| crystal | symmetry | theory | remark | formation energy from the elements [eV/atom] |
|---|---|---|---|---|
| FeCo2Rh | I-4m2 | HSE06 | doubtful: it includes the strain energy of another functional's geometry | -0.19 |